First-principles data

Formula	System	Method	R(Ti-Cl) in the transition-state geometry, bond broken [Å]	Lower limit of the transition-state imaginary frequency [cm-1]
clean (0001) surface of Co	reaction TiCl3* → TiCl2* + Cl* (further dissociation; following TiCl4 → TiCl3* + Cl*; the grafted Ti is bonded to seven Co of the surface), in-plane supercell area 0.84 nm²	r²SCAN+rVV10	3.11	108